compound  symmetry  theory  calculated E_gap [eV]
Mo3InS3  P63/m  hybrid DFT (HSE06)  0.0
LiKSiF6  P63mc  DD-r2SCANH  14.8